Simulation summary

Task: estimate the r²SCAN with semicore states result for an O atom (bonded to 2 Ga and 2 Zn at 1.86 to 2.24 Å) in non-crystalline Ga-Zn oxide of metal composition Ga:Zn = 2:1 (defect-free, quenched sample 3) (remark: such values missed their lab check; a learned potential made the glass).
Answer: C_Q (e²qQ/h) of ¹⁷O 3.42 MHz

Task: estimate the HSE06 on r²SCAN geometries result for an O atom (bonded to 2 Ga and 1 Zn; 3.12 Å from the defect) at interstitial H (charge +1; as a hydroxyl; nearest metals Ga at 2.4 Å, In at 2.8 Å, Ga at 2.8 Å, Ga at 3.0 Å and In at 3.1 Å) in amorphous In-Ga-Zn-O (In:Ga:Zn = 1:4:1) (remark: such values missed their lab check; a learned potential made the glass).
Answer: C_Q (e²qQ/h) of ¹⁷O 4.73 MHz

Task: estimate the LAK on r²SCAN geometries result for an O atom (bonded to 1 In, 1 Ga and 2 Zn; 3.71 Å from the defect) at interstitial H (charge +1; as a hydroxyl; nearest metals In at 2.6 Å, In at 2.7 Å, In at 2.8 Å, In at 2.9 Å and Ga at 3.1 Å) in amorphous In-Ga-Zn-O (In:Ga:Zn = 4:2:3) (remark: such values missed their lab check; a learned potential made the glass).
Answer: C_Q (e²qQ/h) of ¹⁷O -2.39 MHz

Q: What does HSE06 on r²SCAN geometries give for an O atom (bonded to 2 Ga and 1 Zn; 2.32 Å from the defect) at interstitial H (charge -1; as a hydroxyl; nearest metals Ga at 2.4 Å, Ga at 2.5 Å, Zn at 2.8 Å, Ga at 2.9 Å and Ga at 3.0 Å) in non-crystalline Ga-Zn oxide of metal composition Ga:Zn = 5:1 (remark: such values missed their lab check; a learned potential made the glass; metals trap two of the electrons; includes a lasting rearrangement of the glass)?
A: The C_Q (e²qQ/h) of ¹⁷O is 4.71 MHz.

Q: What does DFT-r2SCAN give for an O atom (bonded to 3 Ga; 3.33 Å from the defect) at an O vacancy with one H 2.3 Å away (charge -1; as H on metal; the missing O was bonded to 3 Ga; the metals nearest to the vacant site are Ga at 1.0 Å, Ga at 1.7 Å, Ga at 3.0 Å, Ga at 3.5 Å and Ga at 3.6 Å) in amorphous form of Ga2O3 (remark: such values missed their lab check; a learned potential made the glass; metals trap two of the electrons; includes a lasting rearrangement of the glass)?
A: The C_Q (e²qQ/h) of ¹⁷O is 7.00 MHz and the quadrupolar asymmetry is 0.20.

Task: estimate the DFT-r2SCAN result for an O atom (bonded to 2 In and 2 Zn; 2.43 Å from the defect) at an O vacancy holding two H (charge 0; as two H on metals; the missing O was bonded to 4 Zn; nearest metals Zn at 1.9 Å, Zn at 1.9 Å, Zn at 1.9 Å, Zn at 2.2 Å and Ga at 3.5 Å) in amorphous In-Ga-Zn-O (In:Ga:Zn = 5:1:6) (remark: such values missed their lab check; a learned potential made the glass).
Answer: C_Q (e²qQ/h) of ¹⁷O -4.09 MHz and quadrupolar asymmetry 0.65

Task: estimate the LAK on r²SCAN geometries result for an O atom (bonded to 3 In and 1 Zn; 2.96 Å from the defect) at an O vacancy (charge +2; the missing O was bonded to 2 In and 1 Zn; nearest metals Zn at 2.2 Å, In at 2.3 Å, In at 2.9 Å, Ga at 3.0 Å and In at 3.6 Å) in amorphous In-Ga-Zn-O (In:Ga:Zn = 10:1:1) (remark: such values missed their lab check; a learned potential made the glass).
Answer: C_Q (e²qQ/h) of ¹⁷O -1.56 MHz

Task: estimate the DFT-r2SCAN result for an O atom (bonded to 4 Zn; 3.09 Å from the defect) at an O vacancy (charge 0; the missing O was bonded to 1 Ga and 2 Zn; nearest metals Zn at 1.3 Å, Ga at 1.6 Å, Zn at 1.7 Å, Zn at 3.4 Å and Ga at 3.5 Å) in non-crystalline Ga-Zn oxide of metal composition Ga:Zn = 1:2 (remark: such values missed their lab check; a learned potential made the glass).
Answer: C_Q (e²qQ/h) of ¹⁷O 1.88 MHz and quadrupolar asymmetry 0.66

Q: What does LAK on r²SCAN geometries give for an O atom (bonded to 3 In and 1 Ga; 3.09 Å from the defect) at an O vacancy holding one H (charge +1; as H on metal; the missing O was bonded to 4 In; nearest metals In at 2.0 Å, In at 2.2 Å, In at 2.3 Å, In at 2.6 Å and In at 3.6 Å) in non-crystalline In-Ga oxide of metal composition In:Ga = 2:1 (remark: such values missed their lab check; a learned potential made the glass)?
A: The C_Q (e²qQ/h) of ¹⁷O is 1.49 MHz.

Q: What does DFT-r2SCAN give for an O atom (bonded to 2 Ga; 3.56 Å from the defect) at an O vacancy (charge 0; the missing O was bonded to 2 In and 1 Ga; nearest metals Ga at 1.5 Å, In at 1.8 Å, In at 2.3 Å, Ga at 3.4 Å and Ga at 3.4 Å) in non-crystalline In-Ga oxide of metal composition In:Ga = 1:2 (remark: such values missed their lab check; a learned potential made the glass; the sign means little, as η is near 1)?
A: The C_Q (e²qQ/h) of ¹⁷O is -5.14 MHz and the quadrupolar asymmetry is 0.93.

Q: What does LAK on r²SCAN geometries give for an O atom (bonded to 2 In and 2 Zn at 1.95 to 2.37 Å) in amorphous In-Ga-Zn-O (In:Ga:Zn = 1:2:1) (defect-free, quenched sample 8) (remark: such values missed their lab check; a learned potential made the glass)?
A: The C_Q (e²qQ/h) of ¹⁷O is 3.82 MHz.

Q: What does LAK on r²SCAN geometries give for an O atom (bonded to 1 In and 3 Zn; 3.22 Å from the defect) at an O vacancy holding one H (charge +1; as H on metal; the missing O was bonded to 4 Zn; nearest metals Zn at 1.9 Å, Zn at 2.0 Å, Zn at 2.1 Å, Zn at 3.1 Å and Zn at 3.1 Å) in non-crystalline In-Zn oxide of metal composition In:Zn = 1:5 (remark: such values missed their lab check; a learned potential made the glass)?
A: The C_Q (e²qQ/h) of ¹⁷O is -1.55 MHz.